SiFCH3(ads) → SiCH3(ads) + F(ads) on HfSi(210) (Si termination, b < c < a setting) / optB88-vdW//rev-vdW-DF2 (remark: not checked against measurements) / reaction energy (each species adsorbed separately): 0.12 eV
elementary step SiH2Cl2* → SiH2Cl* + Cl* on the Si-precovered (7.6 per nm²) Si-terminated IrSi(011) surface, axes b < a < c, surface cell area 1.57 nm² / optB88-vdW//rev-vdW-DF2 (remark: not checked against measurements; the surface itself rearranges) / reaction energy (each species adsorbed separately): -0.95 eV
Si0.5Ge0.5(100)-(2×1) slab with every dimer atom bonded to a single F, etch step H(g) → H (on its neighbour Si), with the surface's Ge-Si parted (the first reaction of H• near the Ge-Si dimer bond of (*Si)2(*SiF)GeF), near the site: one Si atom starts bonded to F at 1.59, Ge at 2.38, Ge at 2.39, Ge at 2.46 Å, 1.22 nm² cell / RPBE//r2SCAN+rVV10 (remark: not checked against measurements; its electronic state is in doubt; one random arrangement of the alloy) / reaction energy (from the separated reactants to the product): -1.25 eV
reaction SiH3Cl* → SiH2Cl* + H* on Si-terminated MnP-type RhSi(011) (axes b < a < c) precovered with 4.4 PF3 per nm², surface cell area 1.58 nm² / RPBE//rev-vdW-DF2 (remark: not checked against measurements; an adsorbed state may be short-lived) / reaction energy (each species adsorbed separately): 0.43 eV
elementary step SiCl2N(CH3)2* → N(CH3)2* + SiCl2* over Mo/Si-terminated MoSi2(110) (tetragonal phase) / optB88-vdW//rev-vdW-DF2 (remark: not checked against measurements) / reaction energy (each species adsorbed separately): 0.45 eV
surface reaction SiHCl3* → SiHCl2* + Cl* on silicon-terminated CoSi2(111) precovered with 1.8 PF3/nm², surface cell area 1.12 nm² / rev-vdW-DF2 (remark: not checked against measurements) / reaction energy (each species adsorbed separately): -0.60 eV
the reaction SiI* → I* + Si* on Si/Ti-terminated C54-TiSi2(131) (axes a < b < c) / optB88-vdW//rev-vdW-DF2 (remark: not checked against measurements) / reaction energy (each species adsorbed separately): -0.56 eV
InN(0001) with co-adsorbed H on surrounding sites, reaction CH3* + H* → CH4(g) (recombinative desorption) at two neighbouring top atoms (In-CH3 and In-H), θ(H) = 3/4, in-plane cell area 1.30 nm² / RPBE//r2SCAN+rVV10 (remark: not checked against measurements) / reaction energy (to the separated products): -0.13 eV
reaction Al(acac)Cl* → AlCl* + acac* on Al-terminated Ni2Al3(10-11), acac: acetylacetonate / optB88-vdW//rev-vdW-DF2 (remark: this method puts whole depositions too far uphill) / reaction energy (each species adsorbed separately): 0.26 eV
AlH3F* → AlH2F* + H* on Al/Ru-terminated RuAl(110) / r2SCAN+rVV10//rev-vdW-DF2 (remark: this method puts whole depositions too far uphill; the slab's lower magnetic state isn't used) / reaction energy (each species adsorbed separately): -1.15 eV
reaction Al(CH3)2Br* → Al(CH3)Br* + CH3* on Al-terminated D0₂₃-ZrAl3(110) / rev-vdW-DF2 (remark: this method puts whole depositions too far uphill) / reaction energy (each species adsorbed separately): -0.05 eV
surface reaction SiH3CH3* → CH3* + SiH3* on CoSi(100) (Co/Si termination) precovered with 0.6 iPr-dad/nm², 1.56 nm² cell, iPr-dad: 1,4-diisopropyl-1,4-diazabutadiene / r2SCAN+rVV10//rev-vdW-DF2 (remark: not checked against measurements; the energy of spin polarization is rev-vdW-DF2's; an adsorbed state may be short-lived; it may split as it lands; the slab's lower magnetic state isn't used) / reaction energy (each species adsorbed separately): -0.37 eV
elementary step CH3OH* → CH3O* + H* on F-covered Ir(211) with 12.8 preadsorbed F atoms per nm², surface cell area 1.09 nm² / r2SCAN+rVV10//rev-vdW-DF2 (remark: not checked against measurements; the layer rearranges into a higher form than its reference, and a lower one may exist) / reaction energy (each species adsorbed separately): 0.68 eV
reaction CCC* → C2* + C* on Al/Cu-terminated η2-CuAl(001) (axes b < c < a) / RPBE//rev-vdW-DF2 (remark: not checked against measurements) / reaction energy (each species adsorbed separately): -0.12 eV
surface-fluorinated β-Ga2O3(010), 11.6 F nm⁻², ligand transfer F* + Zn(CH3)2 → CH3* + ZnF(CH3), which hands CH3 to a top Ga atom (originally bonded to 3 F and 2 O), 1.37 nm² surface cell / ωB97M-V//r2SCAN+rVV10 (remark: not checked against measurements; the surface is metastable, as it has a lower form) / reaction energy (from the separated reactants to the adsorbed products, before desorption): -1.73 eV / reaction energy (from the separated reactants to the separated products, in the surface's lowest form found): -0.11 eV
H loss from adsorbed SiH4 to give SiH3* and H* on the Ni/Si termination of NiSi(111) after preadsorption of 1.7 CH2CHCH2/nm², surface cell area 1.16 nm² / RPBE//rev-vdW-DF2 (remark: not checked against measurements; it may split as it lands) / reaction energy (each species adsorbed separately): -1.29 eV
reaction AlH(CH3)2* → AlH(CH3)* + CH3* on Al/Ni-terminated NiAl(110) precovered with 3.0 (EtCp) per nm², surface cell area 1.64 nm² / rev-vdW-DF2 (remark: this method puts whole depositions too far uphill; an adsorbed state may be short-lived) / reaction energy (each species adsorbed separately): 0.32 eV
decomposition of adsorbed CCHCHCHCC to adsorbed CCHCHCHC and adsorbed atomic carbon on the Pt(111) surface / r2SCAN+rVV10//rev-vdW-DF2 (remark: not checked against measurements) / reaction energy (each species adsorbed separately): -0.63 eV
amorphous-state AlOF, ligand transfer F* + Zn(C2H5)2 → C2H5* + ZnF(C2H5), which hands C2H5 to a top Al atom (originally bonded to 4 F and 2 O), 1.39 nm² surface cell / HSE06-D3(BJ)//r2SCAN+rVV10 (remark: not checked against measurements; one site of one small amorphous model; the ligand ends on another atom; the starting site has a lower form) / reaction energy (from the most strongly bound state found to the separated products): 2.33 eV
Ge(100)-(2×1), with one F on each dimer atom, etch step (*Ge)GeF3 + Br(g) → *Ge• + GeBrF3(g) (Br• breaking the last Ge-Ge back bond; once the site has reacted with 2 F2), 1.28 nm² cell / HSE06-D3(BJ)//r2SCAN+rVV10 with a ωB97M-V cluster correction (remark: not checked against measurements; other bonds change too; without the halogen atom's spin-orbit coupling) / reaction energy (from the separated reactants to the separated products): -0.91 eV / reaction energy (from the separated reactants to the adsorbed products, before desorption): -1.58 eV
reaction Rh(C2H4)2(Cp)* + H* → Rh(C2H4)2* + CpH* on Rh(100) / r2SCAN+rVV10//rev-vdW-DF2 (remark: this method puts whole depositions too far uphill; an adsorbate's ring lies on the surface, and has nearly left its metal) / reaction energy (each species adsorbed separately): -0.45 eV
loss of one I atom from adsorbed CH3CH2I to the Mo(110) surface, leaving C2H5* and I*, at a N(CH3)2 precoverage of 4.5 per nm², surface cell area 1.12 nm² / optB88-vdW//rev-vdW-DF2 (remark: not checked against measurements; the program warned about an electronic state; the layer rearranges into a higher form than its reference, and a lower one may exist) / reaction energy (each species adsorbed separately): -1.53 eV
clean GaAs (110) facet, reaction Ga(CH3)3(g) → Ga(CH3)2* + CH3* (dissociative adsorption; Ga(CH3)2 goes to the As atom and CH3 to the Ga atom) at two top atoms that face each other across a trough (bare Ga and bare As), 1.35 nm² surface cell / r2SCAN+rVV10 (remark: not checked against measurements) / reaction energy (from the separated reactants to the product): -1.14 eV
the reaction cyclo[CCHCHCHCH]* → cyclo[CCCHCHCH]* + H* on Si/Ti-terminated Ti5Si3(0001) / optB88-vdW//rev-vdW-DF2 (remark: not checked against measurements; the program warned about an electronic state) / reaction energy (each species adsorbed separately): -1.61 eV
the reaction Al(C2H5)3I* + Cu* → Al(C2H5)2I* + Cu(C2H5)* on Al/Cu-terminated θ-CuAl2(101) / rev-vdW-DF2 (remark: this method puts whole depositions too far uphill; a bond is so stretched that an adsorbate may be little more than its pieces) / reaction energy (each species adsorbed separately): -0.54 eV
the reaction HfH(cyclo[CCHCHCHCH])(NH)Cl* → Hf(cyclo[CCHCHCHCH])(NH)Cl* + H* on Hf/N-terminated HfN(100) / optB88-vdW//rev-vdW-DF2 (remark: this method puts whole depositions too far uphill) / reaction energy (each species adsorbed separately): 0.37 eV
(2×1) Si(100) with Cl on every dimer atom, one each, etch step (*Ge)SiCl3 + *Si-Cl → *Ge-*Si + SiCl4(g), where the two that stay were already bonded before the step (SiCl4 leaving, with a neighbour's Cl; once the site has reacted with 2 Cl2; Ge in place of two of the site's Si neighbours), 1.18 nm² surface cell / RPBE//r2SCAN+rVV10 (remark: not checked against measurements; includes the strain of a crowded layer; the atom is taken from another neighbour than the equation's) / reaction energy (to the separated products, at the best site found): -3.87 eV
the reaction SiH3CH3* → SiH2CH3* + H* on Si-terminated NiSi2(111) precovered with 15.6 Ni per nm², 1.15 nm² cell / RPBE//rev-vdW-DF2 (remark: not checked against measurements) / reaction energy (each species adsorbed separately): 0.09 eV
amorphous SiO2 bearing 1.4 free OH groups per nm², ligand transfer O* + PF5 → O-PF4* + F*, which hands F to a top Si atom (originally bonded to 4 O), 1.45 nm² surface cell / HSE06-D3(BJ)//r2SCAN+rVV10 (remark: not checked against measurements; one patch of a glass that a learned potential made; other bonds change too; the site is in a strained three-membered ring; the surface is metastable, as it has a lower form) / reaction energy (from the separated reactants to the product): -2.13 eV
reaction Ta(CH3C(CH2)(CH3)N)(N(CH3)2)3* → Ta(N(CH3)2)3* + CH3C(CH2)(CH3)N* on N-terminated ε-TaN(10-11) / optB88-vdW//rev-vdW-DF2 (remark: this method puts whole depositions too far uphill) / reaction energy (each species adsorbed separately): -1.14 eV
fluorinated monoclinic ZrO2(-111) surface at a F coverage of 18.0 nm⁻², ligand transfer F* + SiCl(CH3)3 → Cl* + SiF(CH3)3, which hands Cl to a top Zr atom (originally bonded to 5 F and 3 O), 1.33 nm² surface cell / HSE06-D3(BJ)//r2SCAN+rVV10 (remark: not checked against measurements; other bonds change too; the product has a lower form; the starting site has a lower form; the surface is metastable, as it has a lower form) / reaction energy (from the separated reactants to the separated products): 0.74 eV / desorption energy of the gaseous product: 1.40 eV
GaN(0001) (0.75 ML NH2 + 0.25 ML NH3, occupying all Ga top sites), etch step *Ga + *NH2 + HBr(g) → *Ga-Br + NH3(g) (HBr turning NH2 into NH3), 1.05 nm² surface cell / ωB97M-V//r2SCAN+rVV10 (remark: not checked against measurements; the polar slab has an unscreened field) / reaction energy (from the separated reactants to the separated products, at the best site found): -1.29 eV / reaction energy (from the separated reactants to the adsorbed products, before desorption): -0.74 eV